Crystal	Space group	Case	Theory	Remark	Result
(110) MgSc2Hf surface	P4/mmm	11.3 Å thick film	rev-vdW-DF2	-	density of states within about 0.2 eV of the Fermi level 1.484 states/eV per atom
(110) Hf2Ti3CN4 surface	I4mm	8.7 Å thick film	DFT-PBEsol	-	density of states within about 0.2 eV of the Fermi level 0.359 states/eV per atom
In8Al	-	(100) film, thickness ~10 Å, Pb replacing the outermost In atoms	DFT-PBEsol	doubtful	density of states within about 0.2 eV of the Fermi level 0.502 states/eV per atom
(010) Ru3Pt2Ag surface	Cm	5.4 Å thick film	mBEEF	-	density of states within about 0.2 eV of the Fermi level 1.046 states/eV per atom
HfV2Ga4	I4/mmm	-	HSEsol	-	density of states within about 0.2 eV of the Fermi level 0.258 states/eV per atom
(101) BaCo2N2 surface	I4/mcm	7.5 Å thick film	DFT-PBEsol	-	density of states within about 0.2 eV of the Fermi level 0.495 states/eV per atom
Pt2NiZn	I4/mmm	(100) surface, 5.8 Å film	DFT-r2SCAN	-	density of states within about 0.2 eV of the Fermi level 0.768 states/eV per atom; spin polarisation near the Fermi level -40.32 %; largest spin moment on one atom 1.136 μB
(11-20) AgCu4Al3 surface	P3m1	6.8 Å thick film	HISS	-	density of states within about 0.2 eV of the Fermi level 0.233 states/eV per atom
MgIn8	-	(001) film, thickness ~10 Å, Cd replacing the outermost In atoms	GAM	doubtful	density of states within about 0.2 eV of the Fermi level 0.551 states/eV per atom
AgIn5	-	(110) film, ~9 Å thick	DFT (LDA)	doubtful	density of states within about 0.2 eV of the Fermi level 0.450 states/eV per atom
Ni3InAl2	-	(110) film, about 8 Å thick (on the ordered crystal's own axes), with Ga for the outermost Al	DFT-HSE06	-	density of states within about 0.2 eV of the Fermi level 0.355 states/eV per atom
(10-10) In2Sn7 surface	P-31m	9.9 Å thick film	DFT-HSE06	doubtful: the cells may differ in a second way, such as a distortion that only some of them made, so their differences needn't come from the stated change	density of states within about 0.2 eV of the Fermi level 0.373 states/eV per atom